Simulation summary

crystal; case; functional; remark; isotropic hyperfine constant a(²⁹Si) [MHz]; anisotropic ²⁹Si hyperfine constant b (A∥ = a + 2b) [MHz]
silicon; zirconium interstitial (Zrᵢ), charge 0, spin 1, about C3v symmetry, nucleus: Si with 4 Si at 2.31 to 2.35 Å, 4.84 Å from the atom with the most spin, mean of 3 alike; PBEsol on HSE06 geometries; "the ground state is unsure; not fully relaxed; the isotropic part lacks core polarization"; -11.2; -0.61
4H-silicon carbide; boron–nitrogen defect pair (B_{C}–N_{C}), 4H polytype, charge +1, spin 1/2, on the hexagonal site of C and the quasi-cubic site of C, about C1 symmetry, nucleus: Si with 3 C at 1.89 to 1.90 Å and 1 B at 1.92 Å, 1.92 Å from the atom with the most spin; HSE06; the isotropic part lacks core polarization; 20.4; 0.20
β-silicon nitride; phosphorus–oxygen defect pair (P_{Si}–Oᵢ), charge 0, spin 1/2, about Cs symmetry, nucleus: Si with 4 N at 1.72 to 1.73 Å, 1.72 Å from the atom with the most spin, mean of 2 alike; r2SCAN on HSE06 geometries; the isotropic part lacks core polarization; 32.5; 0.62